DFT results

pristine Si0.5Ge0.5(100) with buckled dimers in a p(2×2) arrangement, surface Si atom (bonded to 2 Si and Ge, and to Cl of the adsorbate; 0.7 Å below the adsorbate-free surface's top heavy atom) beside reacted AlMe2Cl (split into CH3AlCl (on Ge and Si) and CH3 (on Si)), coverage = 0.82/nm2 by r2SCAN+rVV10 (remark: one random arrangement of the alloy; other products may be lower) -> bond length Si-Si 2.36 Å, bond length Si-Ge 2.49 Å, bond length Si-Cl (to the adsorbate) 2.44 Å
Si(111), with one CH3 on each top Si atom, surface Si atom (bonded to 3 Si, and to F of the adsorbate; 2.0 Å below the adsorbate-free surface's top heavy atom) beside reacted ClF3 (split into ClF (with no bond to the surface), CH3F (with CH3 from the slab, with no bond to the surface) and F (on Si)), coverage 0.87 per nm² by r2SCAN+rVV10 (remark: other products may be lower) -> bond length Si-Si 2.35 Å, bond length Si-F (to the adsorbate) 1.64 Å